Simulation summary

Task: estimate the r2SCAN result for the 13 non-hydroxyl O atoms (those within 4 Å of the defect) at interstitial H (charge -1; as a hydroxyl; nearest metals Zn at 2.3 Å, Zn at 2.4 Å, Ga at 2.5 Å, In at 2.7 Å and In at 3.0 Å) in amorphous 1:2:1 indium-gallium-zinc oxide (remark: not checked against measurements; a learned potential made the glass; metals trap two of the electrons, and in HSE06 such forms are almost never as stable as charge +1; without the cell's charged background, about 0.2 eV higher per unit of positive charge).
Answer: average defect-induced change in the initial-state O 1s binding energy of the same atoms -0.06 eV

Task: estimate the DD-r²SCAN result for a vacancy of C in C (space group Fd-3m) (net spin 0 μB at charge 0 and 1 μB at charge -1, in a metastable form at charge -1) (remark: the spin is unsure; may be a broken-symmetry spin state; such values missed their lab check).
Answer: full width at half maximum of the emission band at 0 K for electron capture at charge 0 0.22 eV and PL FWHM (0 K, hole capture, initial charge -1) 0.25 eV